Simulation summary

When one impact of a neutral 25 eV He atom on bare W(100) (incident along the normal, on a line that passes 0.55 Å from W at the top and 1.49 Å from W 1.5 Å below the top, slab at 0 K) is calculated with r²SCAN molecular dynamics (remark: not checked against measurements; one trajectory, not a mean), the number of slab bonds that remain broken is 0.00.